DFT results

Q: What does non-spin-polarized r2SCAN+rVV10//rev-vdW-DF2 in VASP give for the dissociation of adsorbed Al(CH<sub>3</sub>) into adsorbed Al and CH<sub>3</sub> on the Pt(111) surface (remark: the same calculation in rev-vdW-DF2 missed its lab check; these minima needn't be the lowest)?
A: The forward activation energy from the local minimum immediately preceding the transition state is 0.073 eV and the reverse barrier from the local minimum just after the transition state is 0.413 eV.

Task: estimate the non-spin-polarized r2SCAN+rVV10//rev-vdW-DF2 in VASP result for the reaction HCOOH* + F* → HCOO* + HF* on Ir(100) (remark: the same calculation in rev-vdW-DF2 missed its lab check; these minima needn't be the lowest).
Answer: forward activation energy from the local minimum immediately preceding the transition state 0.058 eV and reverse barrier from the local minimum just after the transition state 0.020 eV

Q: What does non-spin-polarized r2SCAN+rVV10//rev-vdW-DF2 in VASP give for CH<sub>2</sub>C(OH)CHCO(ads) → CH<sub>2</sub>C(O)CHCO(ads) + H(ads) on the Rh(100) surface (remark: the same calculation in rev-vdW-DF2 missed its lab check; these minima needn't be the lowest)?
A: The forward activation energy from the local minimum immediately preceding the transition state is 0.496 eV and the reverse barrier from the local minimum just after the transition state is 1.153 eV.

Task: estimate the non-spin-polarized r2SCAN+rVV10//rev-vdW-DF2 in VASP result for the reaction Ni(C2H5)Cl* → NiCl* + C2H5* on NiAl(100) (remark: the same calculation in rev-vdW-DF2 missed its lab check; these minima needn't be the lowest).
Answer: forward activation energy from the local minimum immediately preceding the transition state 0.578 eV and reverse barrier from the local minimum just after the transition state 0.572 eV

Q: What does non-spin-polarized r2SCAN+rVV10//rev-vdW-DF2 in VASP give for the reaction cyclo[CH(SiCl)CHCHCHCH]* → (Cp)* + SiCl* on CoSi2(110) (remark: the same calculation in rev-vdW-DF2 missed its lab check; these minima needn't be the lowest)?
A: The forward activation energy from the local minimum immediately preceding the transition state is 0.478 eV and the reverse barrier from the local minimum just after the transition state is 1.191 eV.

Task: estimate the non-spin-polarized r2SCAN+rVV10//rev-vdW-DF2 in VASP result for SiI<sub>2</sub>OH dissociation into SiIOH and I on Mo<sub>5</sub>Si<sub>3</sub>(110) (remark: the same calculation in rev-vdW-DF2 missed its lab check; these minima needn't be the lowest).
Answer: forward activation energy from the local minimum immediately preceding the transition state 0.335 eV and reverse barrier from the local minimum just after the transition state 0.710 eV